Simulation summary

Formula	Symmetry	Functional	Result
C$_8$H$_{19}$ClGaN	P$\bar{1}$, triclinic	r2SCAN+rVV10	magnitude of C$_Q$(Ga) 59.1 MHz; position of the highest-frequency peak in the gallium NQR spectrum 29.8 MHz; principal EFG component V$_{zz}$ at the Cl site 14.7 ×10²¹ V/m²; electric field gradient asymmetry η at the chlorine nucleus 0.01; magnitude of C$_Q$(Cl) 29.0 MHz; position of the highest-frequency peak in the chlorine NQR spectrum 14.5 MHz
Sc$_2$MgAu$_2$Zn$_2$Al	P$\bar{4}$m2, tetragonal	r2SCAN	magnitude of C$_Q$(Zn) 0.130 MHz; position of the highest-frequency peak in the zinc NQR spectrum 0.039 MHz; principal EFG component V$_{zz}$ at the Al site 0.25 ×10²¹ V/m²; electric field gradient asymmetry η at the aluminum nucleus 0.00; magnitude of C$_Q$(Al) 0.893 MHz; position of the highest-frequency peak in the aluminum NQR spectrum 0.268 MHz
Zr$_2$Nb$_2$Rh	I4/mmm, tetragonal	r2SCAN	magnitude of C$_Q$(Nb) 53.5 MHz; position of the highest-frequency peak in the niobium NQR spectrum 8.92 MHz; principal EFG component V$_{zz}$ at the Rh site -5.56 ×10²¹ V/m²; electric field gradient asymmetry η at the rhodium nucleus 0.00
Zr$_6$SbN	R$\bar{3}$, rhombohedral	r2SCAN	magnitude of C$_Q$(Sb) 87.0 MHz; position of the highest-frequency peak in the antimony NQR spectrum 26.1 MHz; principal EFG component V$_{zz}$ at the N site 0.80 ×10²¹ V/m²; electric field gradient asymmetry η at the nitrogen nucleus 0.00; magnitude of C$_Q$(N) 0.396 MHz; position of the highest-frequency peak in the nitrogen NQR spectrum 0.297 MHz